1. substitutional H on an O site (H_O) in amorphous InGaZnO4 quenched at 270 K/ps, averaged across sites: r²SCAN + transition-state theory (remark: a learned potential made the glass; not checked against measurements; in r2SCAN it would probably ionise first at some sites) lg(k/s⁻¹) for the lowest-barrier H jump from metal to metal at 100 °C in charge state +1 -5.2, lg(k/s⁻¹) for the lowest-barrier H jump from metal to metal at 250 °C in charge state +1 0.2, lg(k/s⁻¹) for the lowest-barrier H jump from metal to metal at 400 °C in charge state +1 3.2